Computed values

Task: estimate the r²SCAN result for Ru2Ir (Cm).
Answer: average QTAIM atomic volume of Ru 13.1 Å³ and average QTAIM atomic volume of Ir 14.9 Å³

Q: What does r²SCAN give for Cu2 O1 Se1 (No. 63)?
A: The average QTAIM atomic volume of Cu is 11.3 Å³, the average QTAIM atomic volume of O is 10.9 Å³ and the average QTAIM atomic volume of Se is 21.9 Å³.

Task: estimate the r²SCAN result for Co3 Fe1 La2 Si4 (No. 115).
Answer: average QTAIM atomic volume of La 20.2 Å³, average QTAIM atomic volume of Fe 13.6 Å³, average QTAIM atomic volume of Co 14.1 Å³ and average QTAIM atomic volume of Si 16.9 Å³

Q: What does r²SCAN give for Ga9 Hf2 Mg1 (No. 123)?
A: The average QTAIM atomic volume of Mg is 5.9 Å³, the average QTAIM atomic volume of Hf is 15.0 Å³ and the average QTAIM atomic volume of Ga is 18.7 Å³.

Q: What does r²SCAN give for Hf1 Sc1 W4 (No. 216)?
A: The average QTAIM atomic volume of Sc is 10.7 Å³, the average QTAIM atomic volume of Hf is 15.0 Å³ and the average QTAIM atomic volume of W is 20.9 Å³.

Task: estimate the r2SCAN+U result for Li1 O13 V6 (No. 12).
Answer: average QTAIM atomic volume of Li 3.8 Å³, average QTAIM atomic volume of V 7.1 Å³ and average QTAIM atomic volume of O 13.6 Å³

Task: estimate the r²SCAN result for Rh1 Ru1 Y4 (No. 15).
Answer: average QTAIM atomic volume of Y 20.2 Å³, average QTAIM atomic volume of Ru 31.5 Å³ and average QTAIM atomic volume of Rh 38.9 Å³

Task: estimate the r2SCAN+rVV10 result for Rb2SnI6 (Fm-3m).
Answer: average QTAIM atomic volume of Rb 32.1 Å³, average QTAIM atomic volume of Sn 17.6 Å³ and average QTAIM atomic volume of I 49.8 Å³

Task: estimate the r2SCAN+rVV10 result for S3 Sn2 (No. 11).
Answer: average QTAIM atomic volume of Sn 19.2 Å³ and average QTAIM atomic volume of S 27.2 Å³

Task: estimate the r²SCAN result for La2CuScS5 (Cmc21).
Answer: average QTAIM atomic volume of La 20.4 Å³, average QTAIM atomic volume of Cu 12.9 Å³, average QTAIM atomic volume of Sc 10.2 Å³ and average QTAIM atomic volume of S 25.4 Å³

Task: estimate the r2SCAN+rVV10 result for ordered KBr₀.₂Cl₀.₈ (No. 12).
Answer: average QTAIM atomic volume of K 21.4 Å³, average QTAIM atomic volume of Br 45.7 Å³ and average QTAIM atomic volume of Cl 39.7 Å³

Q: What does r²SCAN give for TaNiPtCu (I-4m2)?
A: The average QTAIM atomic volume of Ta is 12.6 Å³, the average QTAIM atomic volume of Ni is 11.8 Å³, the average QTAIM atomic volume of Pt is 18.7 Å³ and the average QTAIM atomic volume of Cu is 11.4 Å³.

Task: estimate the r²SCAN result for Cu5 Ga7 Sc1 (No. 44).
Answer: average QTAIM atomic volume of Sc 12.0 Å³, average QTAIM atomic volume of Cu 13.1 Å³ and average QTAIM atomic volume of Ga 15.6 Å³

Q: What does r²SCAN give for La2RhIn8 (P4/mmm)?
A: The average QTAIM atomic volume of La is 23.3 Å³, the average QTAIM atomic volume of Rh is 22.1 Å³ and the average QTAIM atomic volume of In is 26.1 Å³.

Task: estimate the r²SCAN result for C1 Co1 La2 Pt1 (No. 123).
Answer: average QTAIM atomic volume of La 21.0 Å³, average QTAIM atomic volume of Co 16.5 Å³, average QTAIM atomic volume of Pt 30.4 Å³ and average QTAIM atomic volume of C 13.3 Å³

Task: estimate the r2SCAN+rVV10 result for Ba2 Sb3 Zn2 (No. 12).
Answer: average QTAIM atomic volume of Ba 28.7 Å³, average QTAIM atomic volume of Zn 18.8 Å³ and average QTAIM atomic volume of Sb 41.3 Å³

Q: What does r²SCAN give for YFeSn2 (P-1)?
A: The average QTAIM atomic volume of Y is 17.8 Å³, the average QTAIM atomic volume of Fe is 17.3 Å³ and the average QTAIM atomic volume of Sn is 29.2 Å³.

Task: estimate the r²SCAN result for Mo2 Ti1 (No. 139).
Answer: average QTAIM atomic volume of Ti 10.6 Å³ and average QTAIM atomic volume of Mo 18.3 Å³

Task: estimate the r²SCAN result for BaMgPdZn2 (Imm2).
Answer: average QTAIM atomic volume of Ba 26.8 Å³, average QTAIM atomic volume of Mg 8.5 Å³, average QTAIM atomic volume of Pd 30.1 Å³ and average QTAIM atomic volume of Zn 24.2 Å³

Task: estimate the r²SCAN result for Zr2Ta3W (R-3m).
Answer: average QTAIM atomic volume of Zr 16.0 Å³, average QTAIM atomic volume of Ta 20.8 Å³ and average QTAIM atomic volume of W 24.2 Å³

Task: estimate the r²SCAN result for O2 Se1 Sm2 (No. 164).
Answer: average QTAIM atomic volume of Sm 16.4 Å³, average QTAIM atomic volume of O 14.8 Å³ and average QTAIM atomic volume of Se 30.8 Å³

Q: What does r2SCAN+rVV10 give for LaBiOTe2 (P4/nmm)?
A: The average QTAIM atomic volume of La is 20.6 Å³, the average QTAIM atomic volume of Bi is 27.2 Å³, the average QTAIM atomic volume of O is 13.8 Å³ and the average QTAIM atomic volume of Te is 41.8 Å³.

Task: estimate the r²SCAN result for AcCu2GeSi (I4mm).
Answer: average QTAIM atomic volume of Ac 23.6 Å³, average QTAIM atomic volume of Cu 15.0 Å³, average QTAIM atomic volume of Ge 20.7 Å³ and average QTAIM atomic volume of Si 19.0 Å³

Task: estimate the r2SCAN+rVV10 result for C₅H₅BF₄KNO (No. 57).
Answer: average QTAIM atomic volume of K 18.7 Å³, average QTAIM atomic volume of B 1.3 Å³, average QTAIM atomic volume of C 10.1 Å³, average QTAIM atomic volume of O 20.5 Å³, average QTAIM atomic volume of N 14.7 Å³ and average QTAIM atomic volume of H 4.8 Å³

Q: What does r2SCAN+rVV10 give for As4 K7 Ta1 (No. 31)?
A: The average QTAIM atomic volume of K is 23.6 Å³, the average QTAIM atomic volume of Ta is 18.5 Å³ and the average QTAIM atomic volume of As is 48.9 Å³.

Task: estimate the r²SCAN result for Al3 Pd2 Rh1 Zr3 (No. 189).
Answer: average QTAIM atomic volume of Zr 14.5 Å³, average QTAIM atomic volume of Rh 29.9 Å³, average QTAIM atomic volume of Pd 26.8 Å³ and average QTAIM atomic volume of Al 10.4 Å³

Q: What does r²SCAN give for B12 Mg1 Sr1 (No. 123)?
A: The average QTAIM atomic volume of Sr is 16.5 Å³, the average QTAIM atomic volume of Mg is 7.0 Å³ and the average QTAIM atomic volume of B is 9.9 Å³.

Task: estimate the r2SCAN+rVV10 result for GaPSe4 (P-42c).
Answer: average QTAIM atomic volume of Ga 13.8 Å³, average QTAIM atomic volume of P 15.2 Å³ and average QTAIM atomic volume of Se 34.0 Å³

Q: What does r²SCAN give for BaPdAl9 (P63/mmc)?
A: The average QTAIM atomic volume of Ba is 26.0 Å³, the average QTAIM atomic volume of Pd is 34.1 Å³ and the average QTAIM atomic volume of Al is 16.7 Å³.

Task: estimate the r²SCAN result for Ag4 In1 Mg3 (No. 166).
Answer: average QTAIM atomic volume of Mg 6.3 Å³, average QTAIM atomic volume of Ag 26.7 Å³ and average QTAIM atomic volume of In 21.2 Å³

Q: What does r2SCAN+rVV10 give for Tl4TeIF (P21/m)?
A: The average QTAIM atomic volume of Tl is 30.6 Å³, the average QTAIM atomic volume of Te is 41.2 Å³, the average QTAIM atomic volume of I is 46.6 Å³ and the average QTAIM atomic volume of F is 14.3 Å³.

Q: What does r2SCAN+rVV10 give for C14H15FO3S (P-1)?
A: The average QTAIM atomic volume of C is 9.2 Å³, the average QTAIM atomic volume of H is 6.6 Å³, the average QTAIM atomic volume of O is 16.4 Å³, the average QTAIM atomic volume of S is 26.2 Å³ and the average QTAIM atomic volume of F is 16.4 Å³.